DFT results

monoclinic Cd3ZnSe3Te (Cm, No. 8), -1.5% uniaxial strain along [100] by MACE-MPA-0 (machine-learned potential) -> energy relative to the unstrained cell 0.934 meV/atom, uniaxial stress, positive in tension -0.658 GPa